Calculated properties

crystal; functional; remark; heat of reaction, ΔH, at 298 K [kJ mol⁻¹]
gas-phase reaction AlH2(MeCp) → AlH2 + MeCp; ωB97M-V//PBE0-D3(BJ); not checked against measurements; 344.8